Simulation summary

Formula, System, Functional, Remark, Result
shorted metal-ferroelectric-metal structure of Pca2_1 Hf₀.₅Zr₀.₅O₂(001) with Ti-terminated TiN(111) as top and bottom electrodes, "8 cation planes thick, ordered alloy, rock-salt TiN strained to fit the film, single domain, polarization counted from cubic fluorite, with Al in place of all the outermost cations and 1/2 O removed for each outermost cation at its top interface, polarized toward the top interface", HSE06 band edges on the r2SCAN+rVV10 line-up, this method missed its lab check; an interface reacted, electron SBH at the interface on the tail side of the polarization vector 1.31 eV; EC − EF at the interface that the polarisation points towards 0.98 eV; hole SBH at the interface on the tail side of the polarization vector 4.44 eV; hole Schottky barrier height with polarization pointing toward the interface 4.77 eV
amorphous ZrO₂/amorphous Al₂O₃ heterostructure, Al atom (bonded to 4 O at 1.77 to 1.87 Å and 1 Al at 2.80 Å; 1.9 Å from the defect's centre; 3.8 Å into the amorphous Al2O3 from the interface) at an O vacancy (charge 0; 4.2 Å into the amorphous Al2O3 from the interface) in a stack, HSE06, one small model of the interface, ground-state intrinsic atomic orbital charge q_IAO of Al 1.17 e